Relaxed structures from a DFT study of interstitial F at the coincidence interface of C54 TiSi2(001) with N-terminated TiN(111)

They can include metastable forms and reference structures, such as a clean host or a free molecule. Learned potentials proposed many of the starting structures, and made any amorphous part.

A periodic cell (FN76Si80Ti97), relaxed in r2SCAN with the first 59 atoms held:
254
Lattice="11.873 4.1324 0 2.3153 12.3972 0 0.3063 0.0938 21.0042" pbc="T T T"
Ti 1.578 0.713 17.341
Ti 7.681 5.336 17.333
Ti 9.275 7.725 17.336
Ti 6.421 7.929 17.324
Ti 3.5 8.15 17.324
Ti 5.175 10.5 17.3
Ti 6.746 12.921 17.267
Ti 6.043 2.951 17.36
Ti 3.167 3.127 17.389
Ti 10.599 5.1 17.385
Ti 4.798 5.538 17.368
Ti 1.856 5.755 17.435
Ti 12.162 7.48 17.368
Ti 10.864 10.109 17.398
Ti 7.993 10.312 17.367
Ti 2.295 10.737 17.427
Ti 12.488 12.507 17.434
Ti 9.603 12.75 17.401
Ti 11.27 15.127 17.386
N 4.554 2.164 18.408
N 10.671 6.753 18.432
N 7.794 7.007 18.414
N 2.052 7.411 18.446
N 1.678 2.338 18.463
N 6.182 4.607 18.523
N 6.521 9.55 18.486
N 5.36 12.186 18.52
N 9.073 4.479 18.644
N 9.327 9.389 18.632
N 3.772 9.729 18.599
N 10.901 11.841 18.568
N 8.017 12.063 18.587
N 9.78 14.42 18.577
N 14.333 16.489 18.624
N 12.162 9.112 18.674
N 12.675 14.261 18.685
N 3.288 4.793 19.037
N 4.884 7.175 19.005
Ti 4.228 11.303 19.947
Si 6.691 12.444 19.869
Si 4.202 8.616 19.964
Ti 9.151 11.1 19.983
Si 9.044 5.598 20.117
Ti 6.818 7.095 20.14
Ti 11.35 15.359 20.13
Si 1.913 1.937 20.195
Ti 4.386 2.995 20.168
Si 6.701 4.378 20.225
Si 4.327 5.831 20.167
Ti 11.506 7.205 20.189
Si 9.211 8.439 20.199
Si 6.61 9.917 20.213
Si 9.079 14.273 20.209
Si 11.72 4.642 20.271
Ti 1.909 7.104 20.342
Si 11.635 9.757 20.302
Si 11.436 12.152 20.262
Si 13.279 13.705 20.264
Si 2.072 4.324 20.4
Ti 2.786 9.043 1.188
Ti 7.59 9.054 1.245
Si 7.558 11.796 1.202
Ti 5.236 13.234 1.187
Ti 9.974 4.93 1.272
Ti 5.225 4.974 1.29
Si 5.192 7.697 1.294
Si 5.194 10.545 1.258
Si 2.747 11.751 1.26
Ti 9.932 13.18 1.266
Si 12.337 14.648 1.346
Si 5.27 2.226 1.379
Si 0.551 2.263 1.399
Si 7.55 3.523 1.358
Si 2.886 3.572 1.399
Si 2.924 6.313 1.363
Si 7.684 6.345 1.355
Si 9.947 7.649 1.375
Si 9.984 10.427 1.352
Ti 12.401 9.075 1.464
Si 12.272 11.747 1.522
Ti 0.472 0.787 3.408
Si 5.272 6.368 3.434
Si 2.803 7.683 3.437
Si 7.622 7.678 3.448
Ti 5.213 9.099 3.392
Si 2.872 10.442 3.386
Si 7.631 10.473 3.371
Si 5.2 11.827 3.358
Ti 7.57 13.172 3.422
Si 2.878 2.172 3.452
Si 5.197 3.534 3.466
Si 9.895 3.568 3.477
Ti 2.87 4.946 3.512
Ti 7.596 4.933 3.489
Si 10.001 6.335 3.451
Si 12.357 7.628 3.541
Ti 10.019 9.05 3.494
Si 9.956 11.791 3.494
Ti 12.332 13.223 3.536
Si 9.963 14.598 3.479
Si 12.434 10.474 3.602
Si 3.959 12.359 5.372
Si 4.125 1.654 5.489
Si 11.055 5.439 5.493
Si 6.405 8.322 5.458
Si 3.971 9.74 5.526
Si 8.825 9.884 5.476
Ti 6.433 11.207 5.527
Si 4.113 4.274 5.617
Si 8.778 4.268 5.649
Si 6.327 5.597 5.6
Ti 8.832 6.996 5.641
Ti 4.083 7.094 5.599
Si 11.29 8.477 5.601
Si 8.746 12.592 5.628
Ti 13.482 15.203 5.555
Ti 1.635 2.757 5.723
Ti 6.404 2.918 5.698
Si 1.753 5.54 5.718
Si 1.804 8.446 5.652
Si 11.062 13.852 5.67
Ti 11.195 11.077 5.771
Si 7.751 8.914 7.315
Si 5.352 13.139 7.271
Si 10.878 6.997 7.41
Si 10.987 4.086 7.638
Ti 3.812 11.254 7.637
Ti 6.352 6.994 7.707
Ti 8.801 11.078 7.715
Si 13.045 11.347 7.694
Si 4.582 8.795 7.827
Si 10.955 12.585 7.822
Si 8.722 13.801 7.811
Ti 11.042 15.249 7.834
Si 4.505 3.75 7.95
Si 2.012 3.995 7.907
Si 6.736 4.48 7.9
Si 8.758 5.669 7.875
Si 3.589 6.168 7.865
Si 13.349 14.007 7.866
Si 11.217 9.585 8.006
Si 6.205 10.837 7.986
Si 0.877 1.497 8.195
F 5.954 13.642 8.805
Si 8.162 7.196 9.54
Si 9.403 9.222 9.504
Si 3.201 9.632 9.535
Ti 10.537 5.133 9.933
Ti 1.846 5.8 9.882
Ti 12.137 7.529 9.897
Si 5.833 8.162 9.863
Si 7.509 10.782 9.92
Ti 6.094 2.961 9.992
Ti 3.187 3.061 10.015
Ti 4.933 5.53 9.954
Si 3.846 12.096 10.014
Ti 12.505 12.611 9.981
Ti 9.613 12.696 9.988
Si 11.304 15.175 10.278
N 6.582 9.521 10.845
N 3.317 4.845 11.036
N 4.587 2.24 11.144
N 10.713 6.749 11.103
N 4.993 7.247 11.114
N 1.975 7.439 11.107
N 12.318 9.156 11.143
N 8.088 11.92 11.133
N 14.315 16.56 11.082
N 1.678 2.478 11.165
N 9.124 4.306 11.202
N 6.201 4.587 11.163
N 7.849 6.977 11.241
N 9.435 9.392 11.246
N 3.598 9.803 11.235
N 11.001 11.83 11.154
N 5.13 12.194 11.19
N 12.536 14.227 11.207
N 9.818 14.418 11.157
Ti 3.067 1.481 12.309
Ti 9.251 6.033 12.323
Ti 3.358 6.519 12.268
Ti 10.842 8.416 12.312
Ti 12.327 10.834 12.31
Ti 8.198 13.664 12.33
Ti 7.526 3.695 12.41
Ti 4.654 3.926 12.407
Ti 1.855 4.141 12.374
Ti 12.14 5.847 12.36
Ti 6.342 6.225 12.371
Ti 7.934 8.645 12.388
Ti 4.984 8.874 12.386
Ti 2.104 9.056 12.362
Ti 9.56 11.048 12.372
Ti 6.565 11.313 12.36
Ti 3.712 11.459 12.478
Ti 11.085 13.442 12.484
Ti 12.825 15.808 12.46
N 1.569 0.765 13.645
N 6.051 2.938 13.619
N 3.171 3.157 13.63
N 10.596 5.108 13.619
N 7.71 5.323 13.631
N 4.782 5.563 13.611
N 1.908 5.785 13.616
N 12.194 7.517 13.613
N 9.309 7.708 13.605
N 6.41 7.928 13.593
N 3.509 8.139 13.605
N 10.899 10.095 13.639
N 8.009 10.319 13.588
N 5.136 10.521 13.616
N 12.495 12.484 13.647
N 9.603 12.718 13.641
N 6.735 12.94 13.604
N 2.248 10.717 13.679
N 11.268 15.117 13.676
Ti 4.558 2.226 14.848
Ti 7.772 6.979 14.845
Ti 4.917 7.193 14.834
Ti 8.14 11.965 14.832
Ti 5.241 12.19 14.837
Ti 1.675 2.441 14.877
Ti 11.926 4.156 14.922
Ti 9.074 4.379 14.88
Ti 6.177 4.595 14.918
Ti 3.306 4.831 14.903
Ti 10.671 6.766 14.869
Ti 2.027 7.401 14.914
Ti 12.286 9.167 14.887
Ti 9.399 9.388 14.864
Ti 6.511 9.585 14.858
Ti 3.635 9.819 14.873
Ti 11.015 11.772 14.936
Ti 12.65 14.156 14.918
Ti 9.765 14.389 14.892
N 3.058 1.49 16.08
N 7.572 3.651 16.124
N 4.666 3.88 16.126
N 1.798 4.101 16.136
N 12.068 5.823 16.116
N 9.186 6.046 16.118
N 6.271 6.254 16.113
N 3.402 6.472 16.147
N 10.786 8.457 16.112
N 7.891 8.652 16.081
N 5.021 8.842 16.079
N 9.498 11.057 16.148
N 6.642 11.251 16.054
N 3.767 11.46 16.131
N 8.256 13.669 16.084
N 2.133 9.075 16.155
N 12.395 10.829 16.167
N 11.127 13.449 16.159
N 12.769 15.82 16.157

A slab (FN76Si80Ti97), relaxed in r2SCAN with the first 59 atoms held:
254
Lattice="11.873 4.1324 0 2.3153 12.3972 0 0 0 33.91" pbc="T T F"
Ti 6.746 12.921 12.448
Ti 1.578 0.713 12.522
Ti 6.043 2.951 12.542
Ti 7.681 5.336 12.515
Ti 4.798 5.538 12.549
Ti 12.162 7.48 12.549
Ti 9.275 7.725 12.517
Ti 6.421 7.929 12.505
Ti 3.5 8.15 12.505
Ti 7.993 10.312 12.549
Ti 5.175 10.5 12.481
Ti 3.167 3.127 12.57
Ti 10.599 5.1 12.567
Ti 1.856 5.755 12.616
Ti 10.864 10.109 12.579
Ti 2.295 10.737 12.608
Ti 12.488 12.507 12.615
Ti 9.603 12.75 12.583
Ti 11.27 15.127 12.567
N 4.554 2.164 13.589
N 1.678 2.338 13.645
N 10.671 6.753 13.614
N 7.794 7.007 13.595
N 2.052 7.411 13.627
N 6.182 4.607 13.705
N 6.521 9.55 13.667
N 10.901 11.841 13.749
N 5.36 12.186 13.702
N 9.073 4.479 13.825
N 9.327 9.389 13.814
N 3.772 9.729 13.78
N 8.017 12.063 13.768
N 2.46 12.357 13.805
N 9.78 14.42 13.758
N 12.162 9.112 13.855
N 12.675 14.261 13.866
N 3.288 4.793 14.218
N 4.884 7.175 14.187
Si 6.691 12.444 15.05
Si 4.202 8.616 15.145
Ti 4.228 11.303 15.128
Ti 9.151 11.1 15.164
Ti 4.386 2.995 15.349
Si 9.044 5.598 15.298
Si 4.327 5.831 15.348
Ti 6.818 7.095 15.321
Ti 11.35 15.359 15.311
Si 1.913 1.937 15.376
Si 6.701 4.378 15.406
Ti 11.506 7.205 15.37
Si 9.211 8.439 15.38
Si 6.61 9.917 15.395
Si 11.436 12.152 15.444
Si 13.279 13.705 15.445
Si 9.079 14.273 15.39
Si 11.72 4.642 15.452
Ti 1.909 7.104 15.523
Si 11.635 9.757 15.483
Si 2.072 4.324 15.581
N 0.057 0.026 6.519
N 4.558 2.206 6.512
N 1.672 2.425 6.52
N 9.057 4.37 6.523
N 6.173 4.59 6.523
N 3.288 4.813 6.53
N 10.67 6.77 6.522
N 7.788 6.981 6.512
N 4.9 7.196 6.518
N 2.019 7.417 6.542
N 12.283 9.168 6.538
N 9.408 9.379 6.518
N 6.522 9.592 6.503
N 3.632 9.807 6.517
N 11.026 11.769 6.539
N 8.145 11.99 6.509
N 5.254 12.208 6.5
N 12.634 14.158 6.536
N 9.763 14.379 6.526
Ti 3.053 1.476 7.331
Ti 12.047 5.822 7.35
Ti 9.166 6.039 7.343
Ti 6.284 6.261 7.342
Ti 7.902 8.651 7.332
Ti 5.017 8.867 7.332
Ti 9.516 11.044 7.347
Ti 6.636 11.263 7.317
Ti 3.754 11.476 7.332
Ti 8.251 13.658 7.337
Ti 7.55 3.651 7.351
Ti 4.666 3.869 7.351
Ti 1.787 4.086 7.361
Ti 3.4 6.478 7.363
Ti 10.783 8.431 7.354
Ti 2.137 9.083 7.37
Ti 12.395 10.826 7.383
Ti 11.133 13.433 7.368
Ti 12.748 15.825 7.355
N 1.559 0.751 8.874
N 6.064 2.924 8.876
N 3.172 3.152 8.881
N 10.56 5.099 8.886
N 7.687 5.311 8.88
N 4.786 5.532 8.894
N 1.904 5.752 8.906
N 12.167 7.501 8.886
N 9.288 7.712 8.881
N 6.401 7.917 8.867
N 3.519 8.138 8.885
N 10.9 10.106 8.91
N 8.028 10.32 8.868
N 5.136 10.54 8.857
N 2.256 10.748 8.89
N 12.513 12.495 8.912
N 9.646 12.714 8.892
N 6.759 12.938 8.865
N 11.266 15.103 8.901
Ti 4.561 2.233 10.019
Ti 1.671 2.424 10.043
Ti 9.066 4.371 10.035
Ti 10.676 6.762 10.037
Ti 7.778 6.968 10.024
Ti 4.897 7.191 10.023
Ti 9.405 9.376 10.03
Ti 6.518 9.589 10.017
Ti 3.638 9.8 10.035
Ti 8.146 11.988 10.008
Ti 5.249 12.2 9.985
Ti 9.763 14.391 10.037
Ti 6.175 4.596 10.07
Ti 3.294 4.815 10.069
Ti 2.022 7.401 10.095
Ti 12.289 9.165 10.065
Ti 11.026 11.773 10.091
Ti 2.378 12.409 10.06
Ti 12.65 14.153 10.068
N 6.644 11.252 11.228
N 3.058 1.486 11.259
N 7.57 3.651 11.299
N 4.665 3.881 11.309
N 1.793 4.09 11.32
N 12.067 5.813 11.29
N 9.186 6.041 11.294
N 6.272 6.252 11.291
N 3.397 6.466 11.327
N 10.784 8.451 11.298
N 7.893 8.651 11.267
N 5.026 8.847 11.256
N 2.135 9.08 11.327
N 9.499 11.059 11.322
N 3.772 11.46 11.295
N 11.13 13.45 11.332
N 8.259 13.67 11.264
N 12.772 15.82 11.328
N 12.388 10.829 11.353
Ti 3.1 9.147 17.366
Ti 7.899 9.16 17.444
Si 3.073 11.864 17.445
Si 7.86 11.898 17.425
Ti 5.544 13.33 17.415
Ti 10.284 5.036 17.459
Ti 5.528 5.073 17.512
Si 3.236 6.414 17.528
Si 5.504 7.807 17.488
Si 10.281 10.537 17.517
Si 5.527 10.663 17.48
Ti 10.241 13.298 17.46
Si 12.649 14.775 17.516
Si 0.857 2.338 17.593
Si 5.585 2.341 17.597
Si 3.191 3.642 17.583
Si 7.852 3.646 17.567
Si 7.985 6.447 17.561
Si 10.256 7.735 17.559
Ti 12.716 9.177 17.651
Si 12.583 11.851 17.685
Si 3.18 10.563 19.549
Ti 0.821 0.858 19.626
Si 10.191 3.665 19.65
Ti 3.189 5.053 19.649
Si 3.184 7.777 19.598
Si 7.886 7.777 19.636
Ti 5.541 9.193 19.611
Ti 10.301 9.171 19.631
Si 7.925 10.581 19.612
Si 5.463 11.92 19.649
Si 10.237 11.894 19.647
Si 3.217 2.278 19.717
Si 0.827 3.579 19.704
Si 5.463 3.636 19.723
Ti 7.895 5.053 19.733
Si 10.342 6.419 19.65
Si 5.549 6.501 19.694
Ti 7.857 13.288 19.661
Ti 12.61 13.353 19.657
Si 10.225 14.721 19.7
Si 12.753 10.606 19.759
Si 2.147 8.672 21.598
Si 11.4 5.487 21.694
Si 11.597 8.655 21.66
Si 4.312 9.969 21.688
Ti 13.774 15.351 21.743
Si 2.029 5.508 21.821
Ti 9.112 7.088 21.784
Si 6.808 8.534 21.78
Si 9.092 9.818 21.751
Ti 6.725 11.186 21.84
Si 4.272 12.511 21.84
Si 9.071 12.586 21.789
Si 6.532 13.748 21.81
Si 11.389 14.019 21.845
Ti 1.958 2.899 21.923
Ti 6.664 2.999 21.938
Si 9.115 4.401 21.899
Si 4.345 4.588 21.878
Si 6.641 5.799 21.86
Ti 11.505 11.258 21.867
Ti 4.327 7.219 21.973
Si 11.373 7.101 23.367
Si 1.82 7.251 23.438
Si 4.171 2.9 23.546
Si 5.063 9.269 23.845
Si 2.026 9.796 23.84
Si 6.861 4.667 23.927
Si 9.29 8.49 23.891
Ti 9.501 11.147 23.893
Si 9.253 13.728 23.871
Ti 6.852 7.291 24.047
Si 11.759 9.68 23.962
Si 11.612 12.785 24.032
Ti 11.468 15.393 24.049
Si 9.111 5.718 24.098
Si 7.315 9.929 24.099
Ti 2.897 5.116 24.243
Ti 5.253 12.898 24.204
Si 14.103 16.303 24.202
Si 1.68 2.927 24.513
Ti 3.373 7.941 25.29
Ti 5.836 2.972 25.417
Si 3.746 10.553 25.445
Si 5.129 5.669 25.485
Si 7.622 12.743 25.525
Ti 11.192 7.826 25.785
Si 0.989 1.178 25.871
Si 8.4 8.121 26.093
Ti 10.228 12.922 26.103
Ti 7.636 5.507 26.205
Ti 12.933 14.321 26.177
Ti 10.354 4.739 26.304
Si 10.931 10.345 26.261
Si 12.771 11.848 26.314
Si 8.542 10.673 26.38
Si 8.171 3.039 26.542
Si 9.579 6.756 27.512
F 13.301 15.692 27.527

A slab (FN76Si80Ti97), relaxed in r2SCAN with the first 59 atoms held:
254
Lattice="11.873 4.1324 0 2.3153 12.3972 0 0 0 33.91" pbc="T T F"
Ti 6.746 12.921 12.448
Ti 1.578 0.713 12.522
Ti 6.043 2.951 12.542
Ti 7.681 5.336 12.515
Ti 4.798 5.538 12.549
Ti 12.162 7.48 12.549
Ti 9.275 7.725 12.517
Ti 6.421 7.929 12.505
Ti 3.5 8.15 12.505
Ti 7.993 10.312 12.549
Ti 5.175 10.5 12.481
Ti 3.167 3.127 12.57
Ti 10.599 5.1 12.567
Ti 1.856 5.755 12.616
Ti 10.864 10.109 12.579
Ti 2.295 10.737 12.608
Ti 12.488 12.507 12.615
Ti 9.603 12.75 12.583
Ti 11.27 15.127 12.567
N 4.554 2.164 13.589
N 1.678 2.338 13.645
N 10.671 6.753 13.614
N 7.794 7.007 13.595
N 2.052 7.411 13.627
N 6.182 4.607 13.705
N 6.521 9.55 13.667
N 10.901 11.841 13.749
N 5.36 12.186 13.702
N 9.073 4.479 13.825
N 9.327 9.389 13.814
N 3.772 9.729 13.78
N 8.017 12.063 13.768
N 2.46 12.357 13.805
N 9.78 14.42 13.758
N 12.162 9.112 13.855
N 12.675 14.261 13.866
N 3.288 4.793 14.218
N 4.884 7.175 14.187
Si 6.691 12.444 15.05
Si 4.202 8.616 15.145
Ti 4.228 11.303 15.128
Ti 9.151 11.1 15.164
Ti 4.386 2.995 15.349
Si 9.044 5.598 15.298
Si 4.327 5.831 15.348
Ti 6.818 7.095 15.321
Ti 11.35 15.359 15.311
Si 1.913 1.937 15.376
Si 6.701 4.378 15.406
Ti 11.506 7.205 15.37
Si 9.211 8.439 15.38
Si 6.61 9.917 15.395
Si 11.436 12.152 15.444
Si 13.279 13.705 15.445
Si 9.079 14.273 15.39
Si 11.72 4.642 15.452
Ti 1.909 7.104 15.523
Si 11.635 9.757 15.483
Si 2.072 4.324 15.581
N 0.057 0.026 6.519
N 4.558 2.206 6.512
N 1.672 2.425 6.52
N 9.057 4.37 6.523
N 6.173 4.591 6.523
N 3.288 4.813 6.53
N 10.67 6.77 6.522
N 7.788 6.981 6.512
N 4.9 7.196 6.518
N 2.019 7.417 6.543
N 12.283 9.168 6.538
N 9.408 9.379 6.518
N 6.522 9.592 6.503
N 3.632 9.807 6.517
N 11.026 11.769 6.539
N 8.145 11.99 6.509
N 5.254 12.208 6.5
N 12.634 14.158 6.536
N 9.763 14.379 6.526
Ti 3.053 1.477 7.331
Ti 12.047 5.822 7.349
Ti 9.166 6.039 7.343
Ti 6.284 6.261 7.342
Ti 7.902 8.651 7.332
Ti 5.017 8.867 7.333
Ti 9.516 11.044 7.348
Ti 6.636 11.263 7.318
Ti 3.754 11.476 7.332
Ti 8.251 13.658 7.337
Ti 7.55 3.651 7.351
Ti 4.666 3.87 7.351
Ti 1.787 4.086 7.361
Ti 3.4 6.478 7.363
Ti 10.783 8.431 7.354
Ti 2.137 9.083 7.37
Ti 12.395 10.827 7.383
Ti 11.133 13.433 7.368
Ti 12.748 15.825 7.355
N 1.559 0.751 8.874
N 6.064 2.924 8.876
N 3.172 3.152 8.881
N 10.56 5.099 8.886
N 7.687 5.311 8.88
N 4.786 5.532 8.894
N 1.904 5.752 8.906
N 12.167 7.501 8.886
N 9.288 7.712 8.881
N 6.401 7.917 8.867
N 3.519 8.138 8.886
N 10.9 10.107 8.91
N 8.028 10.32 8.868
N 5.136 10.54 8.858
N 2.256 10.748 8.89
N 12.513 12.495 8.912
N 9.646 12.714 8.892
N 6.759 12.938 8.865
N 11.266 15.103 8.901
Ti 4.561 2.233 10.02
Ti 1.672 2.424 10.042
Ti 9.067 4.372 10.035
Ti 10.676 6.762 10.038
Ti 7.778 6.968 10.023
Ti 4.897 7.191 10.023
Ti 9.405 9.376 10.03
Ti 6.517 9.589 10.017
Ti 3.638 9.8 10.036
Ti 8.146 11.988 10.008
Ti 5.249 12.2 9.986
Ti 9.764 14.391 10.037
Ti 6.175 4.595 10.07
Ti 3.294 4.816 10.069
Ti 2.022 7.401 10.095
Ti 12.289 9.165 10.065
Ti 11.026 11.773 10.091
Ti 2.379 12.409 10.06
Ti 12.651 14.152 10.068
N 6.644 11.252 11.228
N 3.058 1.486 11.259
N 7.57 3.651 11.299
N 4.665 3.881 11.309
N 1.793 4.09 11.32
N 12.067 5.813 11.29
N 9.186 6.041 11.294
N 6.273 6.252 11.291
N 3.397 6.466 11.327
N 10.784 8.451 11.298
N 7.893 8.651 11.267
N 5.026 8.847 11.256
N 2.135 9.081 11.327
N 9.499 11.059 11.322
N 3.772 11.46 11.295
N 11.13 13.45 11.332
N 8.259 13.67 11.264
N 12.772 15.82 11.328
N 12.388 10.828 11.353
Ti 3.098 9.147 17.384
Ti 7.899 9.161 17.43
Si 7.866 11.904 17.409
Ti 5.547 13.337 17.39
Ti 10.288 5.035 17.461
Ti 5.529 5.077 17.502
Si 3.231 6.422 17.542
Si 5.502 7.812 17.49
Si 10.287 10.531 17.52
Si 5.516 10.653 17.456
Si 3.061 11.849 17.451
Ti 10.245 13.296 17.455
Si 12.653 14.767 17.524
Si 5.582 2.343 17.589
Si 0.863 2.352 17.595
Si 7.855 3.64 17.559
Si 3.192 3.658 17.579
Si 7.986 6.451 17.551
Si 10.259 7.742 17.56
Ti 12.711 9.173 17.664
Si 12.587 11.846 17.699
Ti 0.793 0.868 19.608
Si 10.331 6.425 19.64
Si 3.155 7.781 19.63
Si 7.873 7.786 19.616
Ti 5.527 9.212 19.606
Ti 10.312 9.163 19.649
Si 3.201 10.549 19.601
Si 7.946 10.577 19.572
Si 5.483 11.921 19.572
Si 10.255 11.888 19.647
Ti 7.872 13.285 19.643
Si 3.192 2.301 19.686
Si 0.814 3.578 19.749
Si 5.462 3.647 19.71
Si 10.201 3.669 19.659
Ti 3.181 5.045 19.663
Ti 7.885 5.055 19.703
Si 5.533 6.508 19.663
Ti 12.62 13.345 19.683
Si 10.258 14.712 19.686
Si 12.736 10.585 19.787
Si 11.421 5.556 21.713
Si 2.123 8.644 21.679
Si 6.789 8.57 21.742
Si 11.537 8.595 21.739
Si 9.086 9.841 21.743
Ti 6.771 11.248 21.734
Si 4.357 12.598 21.671
Si 6.54 13.847 21.732
Si 9.093 4.4 21.845
Si 2.004 5.419 21.846
Si 6.613 5.802 21.806
Ti 9.092 7.101 21.765
Si 4.361 9.899 21.804
Si 9.121 12.633 21.792
Ti 13.829 15.367 21.752
Ti 6.688 3.001 21.895
Si 4.363 4.55 21.874
Ti 4.302 7.156 21.924
Ti 11.482 11.263 21.897
Si 11.415 14.014 21.859
Ti 1.956 2.86 22.029
Si 1.784 7.114 23.476
Si 4.402 2.882 23.555
Si 11.129 7.034 23.574
Si 11.467 4.16 23.938
Si 6.8 4.672 23.885
Si 9.095 8.571 23.854
Si 6.918 9.829 23.878
Si 11.661 9.763 23.95
Si 1.998 9.912 23.907
Ti 9.366 11.176 23.92
Ti 4.564 11.517 23.872
Si 9.156 13.768 23.914
Si 8.967 5.746 23.973
Ti 6.754 7.269 23.956
Si 4.684 8.854 24.002
Ti 11.357 15.426 24.018
Si 11.574 12.817 24.124
Ti 2.683 4.72 24.277
Si 7.027 12.1 24.565
Si 1.012 2.702 25.159
Si 5.004 5.555 25.409
Ti 3.104 7.529 25.511
Ti 6.018 3.07 25.634
Ti 10.776 8.419 25.85
Si 3.622 10.025 25.751
Si 3.28 12.595 25.836
Ti 10.436 5.22 26.006
Si 8.082 8.306 26.03
Ti 7.554 5.662 26.114
Ti 10.163 13.401 26.191
Ti 12.988 14.554 26.198
Si 8.078 10.74 26.362
Si 10.505 10.815 26.413
Si 12.499 12.104 26.463
Si 8.61 3.456 26.613
F 8.449 14.081 27.023
Si 9.372 7.01 27.431
